Formula	Space group	System	Functional	Remark	E_form [eV]
MgCd₇Se₆Te₂	C2, #5	neutral interstitial lithium atom (Liᵢ), 32-atom host supercell, chemical potentials taken from the elemental phases	DFT-r2SCAN	-	-0.03
Hf3TaSe8	P-3m1	neutral Ta interstitial, 36-atom cell, from the pure elements	rVV10	-	1.24
InAl3P2As2	P3m1	neutral As vacancy (next to 3 Al and 1 In), 72-atom cell, from the pure elements	DFT-HSE06	doubtful: it includes the strain energy of another functional's geometry	4.32
InAl5As5Sb	Cm	neutral As vacancy (site 1 of 5), 36-atom cell, from the pure elements	DFT-PBEsol	doubtful	3.44
InGaPAs	P2, #3	neutral phosphorus monovacancy (V(P)) (site 1 of 2), 24-atom host supercell, chemical potentials taken from the elemental phases	DFT (LDA)	doubtful: it includes the strain energy of another functional's geometry	2.65
Ta₃Nb₂TiC₆	P1, #1	neutral native carbon interstitial (Cᵢ), 24-atom host supercell, chemical potentials taken from the elemental phases	r²SCAN-L	doubtful: it includes the strain energy of another functional's geometry	5.27
MgPd2Au5	Pbam	neutral Pd vacancy, 32-atom cell, from the pure elements	DFT-r2SCAN	-	1.18
Ir4Cu3O12	Im-3	neutral Ir interstitial, 38-atom cell, from the pure elements	r²SCAN+rVV10	-	3.03
In₅AlP₄Sb₂	P3m1, #156	neutral phosphorus monovacancy (V(P)) (site 1 of 4), 36-atom host supercell, chemical potentials taken from the elemental phases	r²SCAN+D3(BJ)-ATM+SOC	doubtful: it includes the strain energy of another functional's geometry	2.28
Ni₄GeSi	P4mm, #99	neutral nickel monovacancy (V(Ni)) (5-fold site), 24-atom host supercell, chemical potentials taken from the elemental phases	rSCAN	doubtful: it includes the strain energy of another functional's geometry	0.99
RbCrSnSe4	Pm	neutral Se vacancy (site 1 of 4), 28-atom cell, from the pure elements	DFT-HSE06	doubtful: it includes the strain energy of another functional's geometry	1.76
PtSTe	C2/m	neutral S-on-Te antisite, 36-atom cell, from the pure elements	PET-OMat-S (machine-learned potential)	doubtful: it includes the strain energy of another functional's geometry	0.08
In₂Al₂N₃P	Pm, #6	neutral phosphorus monovacancy (V(P)) (next to 2 Al and 2 In), 32-atom host supercell, chemical potentials taken from the elemental phases	DFT-PBEsol	-	0.70
TiNi₂Al	P6₃/mmc, #194	neutral nickel-on-titanium antisite defect (Ni(Ti)), 32-atom host supercell, chemical potentials taken from the elemental phases	DFT-PBEsol	-	1.82
Pd3Cu5	Cmmm	neutral O interstitial, 32-atom cell, Pd-rich	DFT-PBEsol	-	0.28
PbCd2Hg2Se5	P1	neutral Hg vacancy (site 2 of 2), 30-atom cell, from the pure elements	vdW-DF-C09	doubtful: it includes the strain energy of another functional's geometry	1.74
YCu2Ga2	I4/mmm	neutral Cu vacancy, 25-atom cell, from the pure elements	DFT-r2SCAN	-	0.80
Ba₄ScNb₃O₁₂	Im3̄m, #229	neutral oxygen monovacancy (V(O)) (next to 1 Nb and 1 Sc), 40-atom host supercell, chemical potentials taken from the elemental phases	DFT-PBEsol	-	6.35
Ta₈Ir	I4/mmm, #139	neutral iridium-on-tantalum antisite defect (Ir(Ta)) (14-fold site), Ta-rich environment, 27 atoms per supercell	optPBE-vdW	doubtful: it includes the strain energy of another functional's geometry	0.84
Hf₅ZrC₂N₄	P3̄m1, #164	neutral hafnium monovacancy (V(Hf)) (site 2 of 3), 36-atom host supercell, chemical potentials taken from the elemental phases	DFT-HSE06	doubtful: it includes the strain energy of another functional's geometry	1.92
MnSnS₄	-	neutral manganese monovacancy (V(Mn)) in a sheet, 36-atom host supercell, chemical potentials taken from the elemental phases	DFT-HSE06	-	6.36
beta-BiI	C2/m	neutral I vacancy (site 2 of 2), 24-atom cell, Bi-rich	DFT-r2SCAN	doubtful: it includes the strain energy of another functional's geometry	1.06
InAl₄P₄Sb	R3m, #160	neutral antimony monovacancy (V(Sb)), 40-atom host supercell, chemical potentials taken from the elemental phases	DFT-PBEsol	-	2.31
MgLa2Y	I-4m2	neutral O interstitial, 36-atom cell, from the pure elements	DFT-r2SCAN	-	-5.89